Q: What does HSE06-D3(BJ)//r2SCAN+rVV10 give for the reaction [C2H3O2]* + MoOF4 → F* + [C2H3O2]MoOF3 at a full inhibitor layer of acetic acid (bound by AcOH + OH* → C2H3O2* + H2O; 3.4 per nm²) on a-SiO2 with an OH site density of 4.1 sites/nm² (1.45 nm² surface unit cell) (remark: not checked against measurements; from a constrained structure, not a true saddle; one patch of a glass that a learned potential made; the slab has a lower form)?
A: The apparent activation energy relative to the separated reactants is -0.26 eV and the barrier height measured from the adsorbed state is 0.74 eV.

Task: estimate the optB88-vdW//r2SCAN+rVV10 result for the reaction [C2H3O2]* + Hf(NMe2)4 → NMe2* + [C2H3O2]Hf(NMe2)3* (Hf(NMe2)4 = tetrakis(dimethylamido)hafnium) at a full inhibitor layer of acetic acid (bound by AcOH → C2H3O2* + ½ H2; 5.6 per nm²), less one molecule per cell, on clean TiN (100) facet (1.78 nm² surface unit cell) (remark: not checked against measurements).
Answer: apparent activation energy relative to the separated reactants -0.31 eV and ΔEr for forming the adsorbed products from the non-interacting reactants -0.56 eV

Task: estimate the rev-vdW-DF2//r2SCAN+rVV10 result for the reaction O-H* + HfCl4 → O-HfCl3* + HCl at a full inhibitor layer of (dimethylamino)trimethylsilane (bound by SiMe3(NMe2) + H* → SiC3H9* + C2H7N; 3.4 per nm²), less one molecule per cell, on a-InGaZnO4 with an OH site density of 6.9 sites/nm² (1.16 nm² surface unit cell) (remark: not checked against measurements; from a constrained structure, not a true saddle; one patch of a glass that a learned potential made; the slab has a lower form; the top may be a constrained point on the way into the layer).
Answer: apparent activation energy relative to the separated reactants -0.05 eV and ΔETS, inhibited minus uninhibited surface, each at its best site 1.39 eV

Task: estimate the r2SCAN+rVV10 result for the reaction [C4H9O3P]H* + Ru(EtCp)2 → [C4H9O3P]Ru(EtCp)* + EtCpH (Ru(EtCp)2 = bis(ethylcyclopentadienyl)ruthenium) at a full inhibitor layer of butylphosphonic acid (bound by BuPO3H2 → PC4H10O3* + ½ H2; 5.9 per nm²), less one molecule per cell, on Mo (110), bare (1.54 nm² surface unit cell) (remark: not checked against measurements; from a constrained structure, not a true saddle; the reference layer relaxed to a lower form).
Answer: apparent activation energy relative to the separated reactants 6.37 eV and barrier height measured from the adsorbed state 7.03 eV